ZrO2 (Pca21) was studied in r2SCAN meta-GGA, where its energy relative to the fluorite structure equals -39.40 meV/atom.

Within SevenNet-l3i5 (machine-learned potential), baddeleyite-type hafnia is found to have an energy relative to the fluorite structure of -84.91 meV/atom.